Computed values

A15 SnZr₃
functional: MACE-MPA-0 (machine-learned potential)
formation energy: -0.39 eV per atom